Calculated properties

Within r2SCAN+D3(BJ)-ATM, BiCaCu (P-62m, #189) is found to have a formation energy from the elements of -0.5 eV per atom.

Arsenic on the sulfur site (site 1 of 3) in HfS<sub>6</sub>Sn<sub>2</sub> (P-3m1, #164) (substitution level 1/24) was studied in r2SCAN+rVV10 (remark: doubtful: the moment doesn't fit the electron count, so bands are partly filled on this k-mesh), where its net spin magnetic moment per cell equals 0.778 Bohr magnetons and its highest spin moment of any atom equals 0.221 Bohr magnetons.

The (100) surface of SbScTe (I4/mmm, #139) (slab thickness = 4.1 Å) was studied in r2SCAN+D3(BJ), where its VBM depth below vacuum equals 5.1 eV.

Within PET-MAD-S 1.6 (machine-learned potential), a neutral zinc vacancy (7-fold site) in Ca<sub>3</sub>RhZn<sub>3</sub> (P-1, #2) (28-atom supercell, referenced to the pure elements) is found to have an E<sub>form</sub> of 0.7 eV.

Within HSE, ZrTi3Fe4H4 (Fmm2) (remark: doubtful: the cells may be in different spin or electronic states, so their differences needn't come from the stated change) is found to have an average volume per atom of 10 Å^3/atom.

A neutral titanium vacancy in NPtScTi<sub>2</sub> (I4/mcm, #140) (simulation box of 30 atoms) was studied in HSE, where its average DOS within approximately ±0.4 eV of the Fermi level equals 0.426 states/eV per atom.

Within MACE-MPA-0 (machine-learned potential), TaMn2Co3 (Cmmm) is found to have an average volume per atom of 13 Å^3/atom.

Within GGA-PBEsol, a neutral tantalum vacancy (site 1 of 2) in C<sub>6</sub>HfNb<sub>3</sub>Ta<sub>2</sub> (P3m1, #156) (48-atom supercell, referenced to the pure elements) is found to have an E<sub>form</sub> of 6.0 eV.

The (001) surface of hafnium dodecaboride (HfB<sub>12</sub>) (Fm-3m, #225) (slab thickness = 3.7 Å) was studied in r2SCAN+rVV10 (remark: doubtful: it includes the strain energy of another functional's geometry), where its specific surface energy equals 4.1 J m-2.

The (101) surface of ZrTiAg (P4/nmm) (9.7 Å film) was studied in r²SCAN, where its specific surface energy equals 1.9 J m-2.

Within r²SCAN, gold on the platinum site (14-fold site) in Mg<sub>4</sub>Pt<sub>3</sub> (R-3m, #166) (substitution level 1/12) is found to have a lattice parameter a of 4.461 angstrom, a c lattice constant of 21.34 angstrom, an average distance from the dopant site to its 14 nearest neighbors of 2.922 angstrom and a ΔV/V (per-atom volumes) of 0.742 %.

A nanosheet of Bi<sub>2</sub>Sb<sub>2</sub>Se<sub>3</sub>Te<sub>3</sub> was studied in LDA, where its VBM depth below vacuum equals 5.6 eV.

Within GGA-PBEsol, Ag<sub>7</sub>Al<sub>8</sub>Ni (Pm-3m, #221) is found to have an average DOS within approximately ±0.4 eV of the Fermi level of 0.390 states/eV per atom and a Γ-point frequency of the computational cell's topmost phonon branch of 297.4 cm-1.

The (110) surface of Ta3W4Mo (P4/mmm) (11.3 Å film) was studied in EAM (force field), where its specific surface energy equals 2.2 J m-2.

In substituting for Si in SiSSe (Cmmm) (1 in 8) was studied in LDA, where its calculated max. energy gap near E<sub>F</sub> equals 1.278 eV and its calculated energy gap between occupied and unoccupied states equals 0.000 eV.

Within PET-MAD-S 1.6 (machine-learned potential), AgAlCd<sub>2</sub>S<sub>4</sub> (I-42m, #121) (remark: without LO-TO splitting) is found to have a top zone-centre optical mode of 427 cm-1.